{"compound": "Mg2CuNiGe2", "system": "(010)-cut slab, approximately 12 Å in thickness, {001}-oriented in the parent tetragonal frame, cadmium in place of the outermost magnesium", "method": "HSE", "E_vac − EF [eV]": 4.25}
{"compound": "AgCu7(100) slab", "space_group": "I4/mmm, #139", "system": "3.7 Å thick layer", "method": "r²SCAN", "E_vac − EF [eV]": 4.56}
{"compound": "LaScAgGa(110) slab", "space_group": "F-43m, #216", "system": "10.1 Å thick layer", "method": "r²SCAN", "E_vac − EF [eV]": 3.10}
{"compound": "Zr3TaSe8", "space_group": "R-3m", "system": "sheet, 2 layers", "method": "r2SCAN+rVV10", "E_vac − EF [eV]": 5.12}
{"compound": "PdAuAg4(100) slab", "space_group": "C2/m, #12", "system": "4.3 Å thick layer", "method": "r2SCAN+SOC", "remark": "doubtful", "E_vac − EF [eV]": 4.25}
{"compound": "Ru2RhAl3", "space_group": "P-3m1", "system": "(10-10) surface, 14.6 Å film", "method": "WC", "E_vac − EF [eV]": 4.38}
{"compound": "Sc4IrCu2Al(10-10) slab", "space_group": "R-3m, #166", "system": "6.6 Å thick layer", "method": "HISS", "E_vac − EF [eV]": 3.54}
{"compound": "VW8Mo4(0001) slab", "space_group": "R-3m, #166", "system": "11.7 Å thick layer", "method": "optPBE-vdW", "E_vac − EF [eV]": 4.19}
{"compound": "V2Se3(010) slab", "space_group": "P21/m, #11", "system": "6.5 Å thick layer", "method": "HSE", "E_vac − EF [eV]": 5.23}
{"compound": "Sc2BiS(11-20) slab", "space_group": "R-3m, #166", "system": "7.6 Å thick layer", "method": "HLE17", "E_vac − EF [eV]": 4.43}
{"compound": "CoPt", "system": "(001)-cut slab, ca. 7 Å thick, outermost platinum exchanged for palladium", "method": "GGA-PBEsol", "E_vac − EF [eV]": 5.14}
{"compound": "CaZrP2", "system": "(11-20)-cut slab, approximately 9 Å thick, indexed in the unit cell of the ordered structure", "method": "GGA-PBEsol", "E_vac − EF [eV]": 3.95}
{"compound": "BaZnSi", "space_group": "P63/mmc", "system": "(11-20) surface, 6.4 Å film", "method": "GGA-PBEsol", "E_vac − EF [eV]": 3.28}
{"compound": "Pt3Cu(11-20) slab", "space_group": "R-3m, #166", "system": "4.1 Å thick layer", "method": "AM05", "E_vac − EF [eV]": 5.01}
{"compound": "FeCo3Pd3(100) slab", "space_group": "Imm2, #44", "system": "6.6 Å thick layer", "method": "LDA", "E_vac − EF [eV]": 4.46}
{"compound": "Ir2PdGa3(101) slab", "space_group": "P4/mmm, #123", "system": "14.0 Å thick layer", "method": "r2SCAN+SOC", "E_vac − EF [eV]": 4.35}
{"compound": "YAlSi2", "space_group": "P-3m1", "system": "(10-11) surface, 10.1 Å film", "method": "r2SCAN+SOC", "E_vac − EF [eV]": 4.27}
{"compound": "SrZrPt2", "system": "(110)-cut slab, ca. 10 Å thick, in the ordered crystal's own setting, outermost Sr sites occupied by La", "method": "GGA-PBEsol", "E_vac − EF [eV]": 3.20}
{"compound": "Ca3YZr2N6", "system": "(010)-cut slab, approximately 10 Å in thickness, {11-20}-oriented in the parent hexagonal frame, cadmium in place of the outermost calcium", "method": "GGA-PBEsol", "E_vac − EF [eV]": 5.04}
{"compound": "chromium monosilicide(001) slab", "space_group": "P4/nmm, #129", "system": "10.3 Å thick layer", "method": "SCAN+rVV10", "E_vac − EF [eV]": 3.97, "expt.": "CrSi (P213): work function 3.47 eV (298 K)"}
{"compound": "VW2Si6(110) slab", "space_group": "I4/mmm, #139", "system": "4.5 Å thick layer", "method": "optB88-vdW", "E_vac − EF [eV]": 4.62}
{"compound": "Ti3C2N", "space_group": "Immm", "system": "(010) surface, 6.4 Å film", "method": "r²SCAN", "E_vac − EF [eV]": 3.66}
{"compound": "Cd3SnSe4(100) slab", "space_group": "I-42m, #121", "system": "9.4 Å thick layer", "method": "GGA-PBEsol", "E_vac − EF [eV]": 5.05}
{"compound": "CoSn4(101) slab", "space_group": "P4/nbm, #125", "system": "8.3 Å thick layer", "method": "r2SCAN+rVV10", "E_vac − EF [eV]": 4.47}